{"formula": "Pd2PtAu2Ag", "sg": "Amm2", "xc": "TPSS", "remark": "doubtful: it includes the strain energy of another functional's geometry", "energy of mixing from Pt3Au2Ag and Pd3Au2Ag in the Amm2 structure [meV/atom]": -0.394}